Calculated properties

Within r²SCAN, the (001) surface plane of Rb2Cd2O3 (rubidium cadmium oxide) in P2_1/c is found to have a surface energy σ of 0.48 J/m^2.
Cu15NaP16N32 in I-4 was studied in r2SCANh, where its ρ_calc equals 5.19 g/cm³ and its formation energy with respect to competing phases equals 16 meV atom⁻¹.
Within the study of adsorption in the RPA (on RPBE's orbitals and structures), the (010) surface of HoNiGe3 in Cmmm is found to have a RPA energy of CO bound to a single surface atom minus that at its lowest-energy other site of 0.18 eV.
a Pt2Mo-type Ni2Mo(110) slab in Immm was studied in RPBE, where its RPBE-calculated hydrogen adsorption energy ΔE_H* equals -0.56 eV, its RPBE adsorption energy of CH3 equals 0.57 eV and its RPBE ΔΔE_ads (H − CH3) equals -1.13 eV.
Ir8C in Fm-3m (no spin) was studied in r²SCAN, where its enthalpy of formation equals 0.31 eV/atom.
As3Se4 in C2/m was studied in r2SCAN+rVV10, where its mean atomic volume equals 23.1 Å³/atom.
ScInTe2 (scandium indium telluride) in R-3m was studied in r2SCANh, where its total magnetic moment per atom equals 0.00 μB/atom.
Within r²SCAN, the V-Fe-Al compound VFe14Al in Pm-3m is found to have a G of 74 GPa and a modulus of elasticity of 194 GPa.